LiAgSnCl6 in P-31c; r2SCAN meta-GGA; m_n* parallel to the (001) plane: 0.63 m_0; electron m* (∥ c): 0.60 m_0